1. NH2 on unpassivated, bare Rh(111), 1.01 intact molecules per nm²: r2SCAN+rVV10 shortest adsorbate–surface N–Rh distance 2.05 Å, largest Δd(N-H) on adsorption -0.010 Å